Calculated properties

## O vacancy with 2 added H atoms near the amorphous Al2O3/amorphous InGaZn4O7 interface, d_int = 1.0 Å (in a-InGaZn4O7, from interface #1)
TASK results
remark: one site in one model; the glass itself may hold the carrier; the passivant doesn't stay bonded at the defect; the same calculation in HSE06 missed its lab check
(+4/+2) charge transition level above the a-InGaZn4O7 VBM: 1.38 eV

## an O vacancy with 2 La in place of 2 Hf beside it near the interface of amorphous HfO2 on amorphous InGaZn4O7, 0.2 Å into the amorphous HfO2 from interface 1
r²SCAN results
remark: one site in one model; the same calculation in HSE06 missed its lab check
(+2/0) charge transition level above the a-InGaZn4O7 VBM: 0.79 eV